{"compound": "LiPbVO4", "space_group": "Fdd2", "method": "DFT (r2SCAN)", "volumetric mass density [g cm⁻³]": 5.82, "E_compound − E_competing phases [meV/atom]": 82, "atomisation energy per atom [eV/atom]": 5.09}
{"compound": "Li2PtH2", "space_group": "Immm", "method": "DFT (r2SCAN)", "volumetric mass density [g cm⁻³]": 7.10, "E_compound − E_competing phases [meV/atom]": -28, "N(EF) [per eV per atom]": 0.07}